Calculated properties

Compound  Space group  System  Method  Remark  Result
AgCu2I4  P-42m  +2.4% biaxial strain in the (001) plane  PBEsol  without LO-TO splitting  highest-frequency Γ mode without LO–TO splitting 163 cm⁻¹
Sb2SSe2  C2/m  -  rVV10  -  bulk modulus B 28 GPa
AgIrZn2  I-4m2  -  r2SCAN  -  V/N 14.6 A^3/atom
ordered Zn0.5Cd0.25Hg0.25S  P-42m  -  r2SCAN  -  harmonic average of the effective mass of holes over crystal directions 0.320 m0; maximum zone-centre vibrational frequency of the computational cell 305.6 cm⁻¹; Cd3HgS4–Zn3HgS4 mixing energy (P-43m endmembers as reference) 5.535 meV atom⁻¹